| Crystal | Functional | Energy relative to the starting structure [eV] |
|---|---|---|
| Si: silicon with 3 C and 2 N added, structure 7a702a | PBEsol | -0.74 |